First-principles data

Crystal	Space group	Case	Theory	Remark	Result
CdHg3Br8	No. 166	wavelength: 355, thickness: 2000, diameter: 50, bias: 3, gap: HSE06, bands: semilocal	AMSET (on r2SCAN's bands)	-	mobility of electrons in the photodiode 30.1 cm²/(V s); mobility of holes in the photodiode 2.1 cm²/(V s)
Co3YO6	No. 12	temperature: 300	r²SCAN	-	lattice thermal conductivity in its best direction at 300 K by the Boltzmann equation in r2SCAN 44.56 W/(m K); mean lattice thermal conductivity with one isotope of each element at 300 K by the Boltzmann equation in r2SCAN 31.40 W/(m K); share of the heat-carrying phonons' scattering that is by four-phonon collisions at 300 K by the Boltzmann equation in r2SCAN 3.6 %; free path beyond which half of the heat is carried at 300 K by the Boltzmann equation in r2SCAN 35.9 nm; lattice thermal conductivity along a at 300 K by the Boltzmann equation in r2SCAN 44.54 W/(m K); lattice thermal conductivity along b at 300 K by the Boltzmann equation in r2SCAN 34.72 W/(m K)
LaNb3O8	Amm2	-	r²SCAN	-	reflectance at 58.4 nm by TDDFT 5.6 %; reflectance at 30.4 nm by TDDFT 1.53 %; depth of absorption at 58.4 nm by TDDFT 9.4 nm; depth of absorption at 30.4 nm by TDDFT 11.6 nm
BaTeF6	P21	-	r2SCAN+rVV10	-	net moment 0.00 μB/atom
Sc2TiB4N	R-3m	spin-orbit: if heavy	phonons alone in r2SCAN, at 300 K	-	phonon-limited resistivity at 300 K in r2SCAN, with any correction for spin-orbit coupling 14.45 μΩ cm; mean free path of electrons at 300 K in r2SCAN, with any correction for spin-orbit coupling 12.7 nm
InCdHgCuS4	No. 82	-	r2SCAN+rVV10	-	volume 23.0 Å³/atom
CsTlNi2Cr3O12	P213	-	r2SCAN+U	-	energy of formation -1.66 eV/atom
NiCo7Fe8	No. 160	-	r²SCAN	-	shear modulus 114 GPa; Young's modulus 287 GPa
PaB12(20-21) surface	No. 194	-	r²SCAN	-	surface energy 2.56 J/m2
InPtLi2	No. 129	-	r²SCAN	-	volume 16.2 Å³/atom
HgAg3PO4	No. 1	carriers: holes	HSE	-	hole mass in HSE06, in the lightest direction 0.66 mₑ; hole mass in HSE06, in the heaviest direction 18.97 mₑ; assured density-of-states mass of the holes in HSE06 2.45 mₑ; complexity factor of the holes in HSE06 3.5; assured complexity factor of the holes in HSE06 2.6; least vertical distance from the holes' band to the next, near its edge, in HSE06 0.85 eV
Tl3AsS3(2 1 0) surface	No. 198	-	r2SCAN+rVV10	-	surface energy 0.39 J/m2
GaAsHI	No. 156	-	r2SCAN with independent particles and HSE06's gap, at long wavelengths	-	long-wave birefringence by independent particles 0.134; long-wave refractive index by independent particles 2.52
MgAl4HfN6	Cm	-	r²SCAN	without LO-TO splitting	top optical phonon 765 cm-1
Na2TiTeSe2	C2/m	-	HSE	-	calculated band gap 1.05 eV
MoWSe4	No. 187	carriers: electrons, per-atom: 0.05	r²SCAN	-	superconducting temperature with 0.05 electrons per atom in r2SCAN 10.4 K; superconducting temperature by anisotropic theory with 0.05 electrons per atom in r2SCAN 10.3 K; electron-phonon coupling λ with 0.05 electrons per atom in r2SCAN 1.11; logarithmic mean energy of the phonons that couple with 0.05 electrons per atom in r2SCAN 10.9 meV